{"compound": "a-InGaZnO (In:Ga:Zn = 2:1:3)", "system": "In atom (bonded to 6 O; 3.58 Å from the defect) at interstitial H (charge -1; as H on metal; nearest metals In at 1.9 Å, In at 2.0 Å, In at 3.0 Å, Zn at 3.5 Å and Zn at 3.6 Å)", "method": "r²SCAN", "remark": "such values missed their lab check, which had only other elements; a learned potential made the glass; usually not the lowest form at this charge; includes a lasting rearrangement of the glass", "nuclear quadrupole interaction constant C_Q(¹¹⁵In) [MHz]": 154, "quadrupolar asymmetry": 0.49}
{"compound": "amorphous In-Zn oxide (In:Zn = 2:1)", "system": "In atom (bonded to 6 O; 3.42 Å from the defect) at interstitial H (charge -1; as H on metal; nearest metals Zn at 1.6 Å, Zn at 2.4 Å, In at 2.7 Å, In at 3.3 Å and In at 3.4 Å)", "method": "HSE06 on r2SCAN geometries", "remark": "such values missed their lab check, which had only other elements; a learned potential made the glass; usually not the lowest form at this charge", "nuclear quadrupole interaction constant C_Q(¹¹⁵In) [MHz]": -203}
{"compound": "a-In-Ga-O (cation ratio In:Ga = 2:1)", "system": "In atom (bonded to 5 O; 3.62 Å from the defect) at an O vacancy holding two H (charge 0; as two H on metals; the missing O was bonded to 2 In and 1 Ga; nearest metals Ga at 1.9 Å, In at 2.0 Å, In at 2.1 Å, In at 3.4 Å and In at 3.8 Å)", "method": "HSE06 on r2SCAN geometries", "remark": "such values missed their lab check, which had only other elements; a learned potential made the glass; the structure isn't a minimum in HSE06; includes a lasting rearrangement of the glass", "nuclear quadrupole interaction constant C_Q(¹¹⁵In) [MHz]": 294}
{"compound": "a-InGaZnO (In:Ga:Zn = 5:1:6)", "system": "In atom (bonded to 5 O at 2.08 to 2.15 Å), quenched sample no. 5, free of defects", "method": "LAK on r2SCAN geometries", "remark": "such values missed their lab check, which had only other elements; a learned potential made the glass", "nuclear quadrupole interaction constant C_Q(¹¹⁵In) [MHz]": 243}
{"compound": "amorphous In-Ga-Zn oxide (In:Ga:Zn = 3:2:1)", "system": "In atom (bonded to 5 O at 2.05 to 2.27 Å), defect-free, quenched sample 4", "method": "r2SCAN with semicore states", "remark": "such values missed their lab check, which had only other elements; a learned potential made the glass", "nuclear quadrupole interaction constant C_Q(¹¹⁵In) [MHz]": 168}
{"compound": "a-InGaZnO (In:Ga:Zn = 1:2:1)", "system": "In atom (bonded to 4 O at 2.02 to 2.06 Å), quenched sample no. 6, free of defects", "method": "LAK on r2SCAN geometries", "remark": "such values missed their lab check, which had only other elements; a learned potential made the glass", "nuclear quadrupole interaction constant C_Q(¹¹⁵In) [MHz]": -177}
{"compound": "a-In-Ga-O (cation ratio In:Ga = 3:1)", "system": "In atom (bonded to 6 O; 2.79 Å from the defect) at interstitial H (charge -1; as a hydroxyl; nearest metals Ga at 2.4 Å, In at 2.6 Å, In at 2.7 Å, In at 2.8 Å and In at 2.9 Å)", "method": "LAK on r2SCAN geometries", "remark": "such values missed their lab check, which had only other elements; a learned potential made the glass; metals trap two of the electrons, and in HSE06 such forms are almost never as stable as charge +1; includes a lasting rearrangement of the glass", "nuclear quadrupole interaction constant C_Q(¹¹⁵In) [MHz]": 144}
{"compound": "a-In-Zn-O (cation ratio In:Zn = 5:1)", "system": "In atom (bonded to 5 O; 3.33 Å from the defect) at interstitial H (charge +1; as a hydroxyl; nearest metals In at 2.5 Å, In at 2.6 Å, In at 2.7 Å, In at 2.8 Å and Zn at 2.9 Å)", "method": "HSE06 on r2SCAN geometries", "remark": "such values missed their lab check, which had only other elements; a learned potential made the glass", "nuclear quadrupole interaction constant C_Q(¹¹⁵In) [MHz]": 126}
{"compound": "a-In-Zn-O (cation ratio In:Zn = 1:1)", "system": "In atom (bonded to 4 O; 3.82 Å from the defect) at an O vacancy holding one H (charge +1; as H on metal; the missing O was bonded to 3 In and 1 Zn; nearest metals Zn at 1.8 Å, In at 2.2 Å, In at 2.3 Å, In at 2.8 Å and In at 2.9 Å)", "method": "r²SCAN", "remark": "such values missed their lab check, which had only other elements; a learned potential made the glass", "nuclear quadrupole interaction constant C_Q(¹¹⁵In) [MHz]": 273, "quadrupolar asymmetry": 0.29}
{"compound": "a-InGaZnO (In:Ga:Zn = 2:1:2)", "system": "In atom (with a share of the trapped electrons; neighbours O at 2.10, 2.24, 2.28 and 2.46 Å; nearest metal Ga at 2.62 Å; 2.2 Å from the defect) at an O vacancy holding one H (charge -1; as H on metal; the missing O was bonded to 3 In and 1 Ga; nearest metals Ga at 1.8 Å, In at 2.2 Å, In at 2.4 Å, In at 2.5 Å and Ga at 3.4 Å)", "method": "r²SCAN", "remark": "such values missed their lab check, which had only other elements; a learned potential made the glass; it may ionize in a larger cell; metals trap two of the electrons, and in HSE06 such forms are almost never as stable as charge +1", "nuclear quadrupole interaction constant C_Q(¹¹⁵In) [MHz]": -409, "quadrupolar asymmetry": 0.32}
{"compound": "amorphous In-Zn oxide (In:Zn = 1:5)", "system": "In atom (bonded to 6 O; 2.92 Å from the defect) at interstitial H (charge -1; as a hydroxyl; nearest metals Zn at 2.5 Å, Zn at 2.5 Å, Zn at 2.6 Å, Zn at 2.7 Å and In at 2.9 Å)", "method": "LAK on r2SCAN geometries", "remark": "such values missed their lab check, which had only other elements; a learned potential made the glass; it may ionize in a larger cell; metals trap two of the electrons, and in HSE06 such forms are almost never as stable as charge +1; includes a lasting rearrangement of the glass", "nuclear quadrupole interaction constant C_Q(¹¹⁵In) [MHz]": -143}
{"compound": "a-InGaZnO (In:Ga:Zn = 3:1:2)", "system": "In atom (bonded to 5 O; 3.59 Å from the defect) at interstitial H (charge -1; as H on metal; nearest metals In at 1.8 Å, Zn at 2.0 Å, Ga at 2.7 Å, In at 2.8 Å and Zn at 2.9 Å)", "method": "LAK on r2SCAN geometries", "remark": "such values missed their lab check, which had only other elements; a learned potential made the glass; usually not the lowest form at this charge; includes a lasting rearrangement of the glass", "nuclear quadrupole interaction constant C_Q(¹¹⁵In) [MHz]": 134}
{"compound": "a-In-Ga-O (cation ratio In:Ga = 1:2)", "system": "In atom (bonded to 6 O; 3.97 Å from the defect) at an O vacancy holding two H (charge +2; as one H on metal and a hydroxyl; the missing O was bonded to 3 Ga; nearest metals Ga at 1.8 Å, Ga at 2.3 Å, Ga at 2.7 Å, Ga at 3.0 Å and Ga at 3.0 Å)", "method": "r²SCAN", "remark": "such values missed their lab check, which had only other elements; a learned potential made the glass", "nuclear quadrupole interaction constant C_Q(¹¹⁵In) [MHz]": 152, "quadrupolar asymmetry": 0.31}
{"compound": "a-InGaZnO (In:Ga:Zn = 10:1:1)", "system": "In atom (bonded to 5 O; 3.56 Å from the defect) at an O vacancy holding one H (charge +1; as H on metal; the missing O was bonded to 3 In and 1 Ga; nearest metals Ga at 1.9 Å, In at 2.3 Å, In at 2.5 Å, In at 2.8 Å and In at 3.5 Å)", "method": "r²SCAN", "remark": "such values missed their lab check, which had only other elements; a learned potential made the glass", "nuclear quadrupole interaction constant C_Q(¹¹⁵In) [MHz]": -167, "quadrupolar asymmetry": 0.75}
{"compound": "a-In-Zn-O (cation ratio In:Zn = 1:2)", "system": "In atom (bonded to 5 O; to 6 O without the defect; 2.71 Å from the defect) at an O vacancy (charge 0; the missing O was bonded to 3 In and 2 Zn; nearest metals Zn at 1.6 Å, In at 1.9 Å, In at 2.4 Å, Zn at 2.4 Å and In at 2.7 Å)", "method": "LAK on r2SCAN geometries", "remark": "such values missed their lab check, which had only other elements; a learned potential made the glass; includes a lasting rearrangement of the glass", "nuclear quadrupole interaction constant C_Q(¹¹⁵In) [MHz]": -293}
{"compound": "amorphous InGaZnO4 with a low mass density of 4.75 g cm⁻³", "system": "In atom (bonded to 5 O; 3.28 Å from the defect) at an O vacancy holding one H (charge -1; as H on metal; the missing O was bonded to 3 In; nearest metals In at 1.7 Å, In at 1.7 Å, In at 2.2 Å, Zn at 3.1 Å and Zn at 3.3 Å)", "method": "HSE06 on r2SCAN geometries", "remark": "such values missed their lab check, which had only other elements; a learned potential made the glass; it may ionize in a larger cell; metals trap two of the electrons, and in HSE06 such forms are almost never as stable as charge +1", "nuclear quadrupole interaction constant C_Q(¹¹⁵In) [MHz]": -195}
{"compound": "a-InGaZnO (In:Ga:Zn = 1:1:2)", "system": "In atom (bonded to 5 O; to 6 O without the defect; 2.47 Å from the defect) at an O vacancy holding one H (charge +1; as H on metal; the missing O was bonded to 1 In, 1 Ga and 2 Zn; nearest metals Ga at 1.8 Å, Zn at 2.2 Å, In at 2.5 Å, Zn at 2.9 Å and Ga at 3.2 Å)", "method": "HSE06 on r2SCAN geometries", "remark": "such values missed their lab check, which had only other elements; a learned potential made the glass", "nuclear quadrupole interaction constant C_Q(¹¹⁵In) [MHz]": 447}
{"compound": "amorphous In-Ga-Zn oxide (In:Ga:Zn = 1:3:6)", "system": "In atom (neighbours O at 2.10, 2.20, 2.25 and 2.27 Å; H at 1.78 Å; nearest metal Zn at 2.95 Å; 1.78 Å from the defect) at an O vacancy holding one H (charge -1; as H on metal; the missing O was bonded to 1 In, 1 Ga and 2 Zn; nearest metals Zn at 1.5 Å, Ga at 1.7 Å, Zn at 2.0 Å, In at 2.6 Å and Ga at 3.5 Å)", "method": "LAK on r2SCAN geometries", "remark": "such values missed their lab check, which had only other elements; a learned potential made the glass; metals trap two of the electrons, and in HSE06 such forms are almost never as stable as charge +1", "nuclear quadrupole interaction constant C_Q(¹¹⁵In) [MHz]": -348, "quadrupolar asymmetry": 0.45}
{"compound": "a-InGaZnO (In:Ga:Zn = 5:1:3)", "system": "In atom (bonded to 5 O; 3.75 Å from the defect) at interstitial H (charge -1; as H on metal; nearest metals Zn at 1.7 Å, In at 1.9 Å, Zn at 2.6 Å, In at 3.2 Å and In at 3.3 Å)", "method": "r²SCAN", "remark": "such values missed their lab check, which had only other elements; a learned potential made the glass; usually not the lowest form at this charge; includes a lasting rearrangement of the glass", "nuclear quadrupole interaction constant C_Q(¹¹⁵In) [MHz]": -369, "quadrupolar asymmetry": 0.69}
{"compound": "a-InGaZnO (In:Ga:Zn = 4:2:3)", "system": "In atom (with a share of the trapped electrons; neighbours O at 2.14, 2.15 and 2.24 Å; nearest metal Zn at 2.52 Å; 1.83 Å from the defect) at an O vacancy with one H 2.7 Å away (charge -1; as H on metal; the missing O was bonded to 1 In, 1 Ga and 1 Zn; the metals nearest to the vacant site are Zn at 1.8 Å, In at 1.8 Å, In at 2.8 Å, In at 2.9 Å and Ga at 3.1 Å)", "method": "LAK on r2SCAN geometries", "remark": "such values missed their lab check, which had only other elements; a learned potential made the glass; metals trap two of the electrons, and in HSE06 such forms are almost never as stable as charge +1", "nuclear quadrupole interaction constant C_Q(¹¹⁵In) [MHz]": -465, "quadrupolar asymmetry": 0.33}
{"compound": "a-In-Ga-O (cation ratio In:Ga = 1:5)", "system": "In atom (bonded to 6 O; to 5 O without the defect; 2.78 Å from the defect) at interstitial H (charge +1; as a hydroxyl; nearest metals Ga at 2.5 Å, Ga at 2.6 Å, In at 2.8 Å, Ga at 2.8 Å and Ga at 2.8 Å)", "method": "LAK on r2SCAN geometries", "remark": "such values missed their lab check, which had only other elements; a learned potential made the glass; includes a lasting rearrangement of the glass", "nuclear quadrupole interaction constant C_Q(¹¹⁵In) [MHz]": -104}
{"compound": "a-InGaZnO (In:Ga:Zn = 3:1:1)", "system": "In atom (bonded to 5 O at 2.08 to 2.30 Å), quenched sample no. 8, free of defects", "method": "r2SCAN with semicore states", "remark": "such values missed their lab check, which had only other elements; a learned potential made the glass", "nuclear quadrupole interaction constant C_Q(¹¹⁵In) [MHz]": -276}
{"compound": "a-InGaZnO (In:Ga:Zn = 1:4:1)", "system": "In atom (bonded to 5 O at 2.08 to 2.29 Å), quenched sample no. 5, free of defects", "method": "LAK on r2SCAN geometries", "remark": "such values missed their lab check, which had only other elements; a learned potential made the glass", "nuclear quadrupole interaction constant C_Q(¹¹⁵In) [MHz]": -264}
{"compound": "a-InGaZnO (In:Ga:Zn = 4:1:1)", "system": "In atom (bonded to 5 O at 2.05 to 2.26 Å), quenched sample no. 7, free of defects", "method": "LAK on r2SCAN geometries", "remark": "such values missed their lab check, which had only other elements; a learned potential made the glass", "nuclear quadrupole interaction constant C_Q(¹¹⁵In) [MHz]": -182}